formula  symmetry  system  theory  remark  result
hydroxylated monoclinic HfO2(-111) with terminal and bridging OH densities of 2.3 and 2.3 nm⁻² respectively  -  band of the Hf-O stretch of OH bonded to Hf (3 modes per cell), in-plane cell area of 1.3 nm²  r2SCAN+rVV10  not checked against measurements  IR band intensity per simulation cell (electric field along the surface normal) 160 km/mol
bare Pt(111)  -  ordered monolayer of the carboxylic acid C13H23F3O2 (R-COOH → RCOO* + ½ H2, R = 12,12,12-trifluorododecyl), 5 molecules per nm², 1 per cell  optB88-vdW on rev-vdW-DF2 geometries  not checked against measurements  SAM formation energy per molecule vs the unfunctionalized surface and gas-phase precursor (negative if exothermic) -1.67 eV
Si2N2O  -  lattice Si atom given an initial recoil energy, sinoite structure, c < b < a, PKA bonded to 3 N and 1 O, 200-atom cell, 0 K, recoil along [-1 -0.34 0.94], 36° from the nearest bond direction, impact parameter 0.9 Å to the N atom 3.8 Å ahead  r2SCAN molecular dynamics  -  maximum kinetic energy of any atom other than the PKA at a recoil energy of 35.7 eV 7.2 eV
amorphous indium gallium zinc oxide with an atomic ratio of In:Ga:Zn = 2:3:1  -  Ga atom (bonded to 5 O; 3.65 Å from the defect) at an O vacancy holding two H (charge 0; as two H on metals; the missing O was bonded to 1 In, 2 Ga and 1 Zn; nearest metals Ga at 2.0 Å, Ga at 2.2 Å, In at 2.3 Å, Zn at 2.8 Å and Ga at 3.4 Å)  HSE06 on r2SCAN geometries  such values missed their lab check; a learned potential made the glass  C_Q(⁷¹Ga) 10.3 MHz
W  Pm-3n, #223  vacancy-assisted Mn migration, replacing tungsten, with a tungsten-site vacancy as its partner  r²SCAN  -  net atomic charge of Mn from Bader analysis, lowest-energy state 0.09 e; Mn magnetic moment in the lowest-energy configuration 2.61 Bohr magnetons; defect-induced volume change upon relaxation, lowest-energy state -10.4 Å³; nearest manganese-tungsten separation in the lowest-energy state 2.77 Å
Y-doped polar orthorhombic HfO2 (Pca2₁) with Y on 6.25% of cation sites and charge-compensating vacancies on 1.56% of O sites  -  ε = +3% (biaxial), (111) film, Hf30Y2O63 SQS supercell, uniform P reversal, oxygen moving across the cation planes via a Pbcm structure  GGA-PBEsol  the same calculation in r2SCAN+rVV10 missed its lab check; real films switch at far lower fields  intrinsic coercive field for forward switching, from the steepest slope of the energy path 20.6 MV/cm; Ec,int from the path's maximum slope, backward direction 19.2 MV/cm
Ga2O3 in the amorphous phase  -  Ga atom (with a share of the trapped electrons; neighbours O at 1.89, 1.91 and 2.00 Å; nearest metal Ga at 2.46 Å; 2.48 Å from the defect) at interstitial H (charge -1; as a hydroxyl; nearest metals Ga at 2.5 Å, Ga at 2.6 Å, Ga at 3.1 Å, Ga at 3.1 Å and Ga at 3.2 Å)  HSE06 ΔSCF on r2SCAN geometries  not checked against measurements; a learned potential made the glass; metals trap two of the electrons; includes a lasting rearrangement of the glass; without the cell's charged background, about 0.2 eV higher per unit of positive charge  EB(Ga 2p) − ⟨EB(Ga 2p, defect-free film)⟩ -0.86 eV
•C≡Si3 defect near the Al2O3/4H-SiC(0001) interface  -  0.9 Å into the 4H-SiC from interface 2, the C face, (000-1), of 4H-SiC against Al2O3, total charge +1, reaction: among the atoms of C-H + H on an anion, a step that breaks C-H, C-Al, O-Al and O-H and forms C-H, C-H, O-Al, Al-O, O-Al, Al-H and Al-O  r²SCAN  one path at one site in one model; not checked against measurements  energy of the final state relative to the initial state 0.89 eV
amorphous In-Ga-Zn oxide (In:Ga:Zn = 1:2:1)  -  Ga atom (bonded to 6 O; to 4 O without the defect; 3.70 Å from the defect) at interstitial H (charge -1; as H on metal; nearest metals Ga at 1.6 Å, Zn at 2.2 Å, Zn at 2.6 Å, Ga at 3.1 Å and Ga at 3.2 Å)  LAK on r2SCAN geometries  such values missed their lab check; a learned potential made the glass; usually not the lowest form at this charge; includes a lasting rearrangement of the glass  C_Q(⁷¹Ga) -30.0 MHz
tellurobismuthite (Bi2Te3)  -  Na interstitial (Na_i)  r2SCAN+rVV10 with HSE06 band edges + a hydrogenic model with r2SCAN's band mass  a lower state may be missing; spin-orbit coupling matters here, and is left out; this method missed its lab check  E(+/0) - E_VBM 0.84 eV; E_CBM - E(+/0) 0.00 eV
rutile SnO2  P42/mnm  S on O's site, charge +1, spin 1/2, about C2v symmetry, nucleus: Sn with 5 O at 1.96 to 2.10 Å and 1 S at 2.40 Å, 2.4 Å from the atom with the most spin, mean of 2 alike  r2SCAN on HSE06 geometries  this charge is never the stable one  spin density integrated over the atom's Voronoi cell -0.006 electrons
amorphous indium gallium zinc oxide with an atomic ratio of In:Ga:Zn = 2:1:2  -  O atom (bonded to 2 In and 1 Ga; 3.48 Å from the defect) at an O vacancy (charge 0; the missing O was bonded to 2 In and 1 Zn; nearest metals In at 1.9 Å, Zn at 2.3 Å, Zn at 2.6 Å, In at 2.7 Å and Zn at 3.2 Å)  r²SCAN  not checked against measurements; a learned potential made the glass; it may ionize in a larger cell; with the core hole its sign may differ  ΔEB(O 1s, initial state) with respect to the pristine-film O average 0.34 eV; O 1s BE shift (initial state only, same atom, defective minus pristine) -0.07 eV
beta-Si3N4  P63/m  Ge on Si's site next to P on Si's site, net spin 1 μB at charge 0 and 0 μB at charge -1, in a metastable form at charge -1  HISS  one charge is never the lowest (negative U); from an extrapolated curve; such barriers missed their lab check, and real ones can be far lower  classical h⁺ capture barrier (CCD curve crossing, q_initial = -1) 2.30 eV
In_As near the HfO2/In-terminated InAs(001) interface  -  1.1 Å into the InAs from interface 2, the lower cation-terminated (001) face of InAs against HfO2, at a site bonded to 4 In, Fermi level at the VBM of InAs, against tetragonal In and grey As  HSE  one site in one model; includes a wider rearrangement of the stack; its depth differs with its charge; a hybrid's energy for a metal is a doubtful reference; not checked against measurements  defect formation energy E_f for q = +1 1.75 eV
TiN  Fm-3m, #225  under equibiaxial tensile strain in the (110) plane, relaxed along the normal  r²SCAN  run without spin, though a magnetic state lies lower at the highest stress; past the first instability in r2SCAN  interatomic distance of the most elongated Ti-N neighbor pair at 8% applied biaxial strain 2.285 Å
OSG (SiCOH) with one methyl group per Si atom (modeled as Si22C22O33H66)  -  one NO molecule, in the limiting constriction of one cell, whose centre lies 1.91 Å from the nearest atom of the undistorted network, shortest contact 2.50 Å for O···H  r2SCAN+rVV10  the glass is a bond-switching model; the search can miss sites where the gas takes an electron or reacts; the top is approximate, as no saddle converged  jump length across the barrier 4.9 Å; maximum displacement of any glass atom between the initial and final states of the hop 0.7 Å; ETS − E(shallower site) for that single hop at coarser settings 0.13 eV; activation energy for that single hop out of the deeper well (coarser computational settings) 0.21 eV